Computed values

learned potential, on a structure that it relaxed and DFT didn't gives the (0001) Sr2Pd7 surface in R-3m (slab: large) an adsorption energy of C by a learned potential, on a structure that it relaxed and DFT didn't of 2.26 eV, an adsorption energy of O by a learned potential, on a structure that it relaxed and DFT didn't of 0.72 eV and an adsorption energy of C less that of O by a learned potential, on a structure that it relaxed and DFT didn't of 1.544 eV.